a Si DB (Ge, O and Si back bonds) + Br near the interface of HfO<sub>2</sub>/SiO<sub>2</sub> with Si<sub>0.75</sub>Ge<sub>0.25</sub>(001) pseudomorphic to Si (0.6 Å into Si<sub>0.75</sub>Ge<sub>0.25</sub> from interface 1 (top (001) face of Si<sub>0.75</sub>Ge<sub>0.25</sub>, in contact with SiO<sub>2</sub>)) was studied in HISS (remark: one site in one model; the site was built around H, so may be tight; a lower structure may be missing; not checked against measurements), where its passivation reaction energy relative to Br<sub>2</sub> molecules, with the Fermi level at Si<sub>0.75</sub>Ge<sub>0.25</sub> midgap (negative if exothermic) equals -1.95 eV and its passivation reaction energy (negative if exothermic) from HBr, releasing 1/2 H2 (Fermi level at mid-gap of Si0.75Ge0.25) equals -1.39 eV.